{"compound": "Ti2GeSi3", "space_group": "P2/c", "system": "+1% biaxial strain in the (001) plane", "method": "r2SCAN", "cell volume per atom [Å^3/atom]": 14.7}